At the r2SCAN, for the best-conducting or the mean polarisation level, hexagonal Na₂Zn₉Al₈ (space group P6₃/mmc, No. 194) shows an energy of the lowest plasmon for the best-conducting or the mean polarisation of 13.99 eV. According to r2SCAN+D4, the (0001) surface of 1T-TiSe2 (space group P-3m1) has a surface energy of 0.15 J/m². According to r2SCAN+rVV10, ScTh4O4S5 (space group I4/mmm) has a net magnetic moment of 0.00 μB per atom. According to derived from AMSET without the carriers' screening of phonons (r2SCAN's bands fitted to HSE06's, with spin-orbit coupling), and from the phonons' Boltzmann equation (r2SCAN+rVV10), chalcopyrite CuGaTe₂ (space group I4̄2d, No. 122) has a peak figure of merit with holes at 600 K for the lattice scaled from 300 K of 0.25.